LaCoSi (P4/nmm), (100) surface, 6.0 Å film
functional: optB86b-vdW
density of states within about 0.2 eV of the Fermi energy: 0.893 states/eV per atom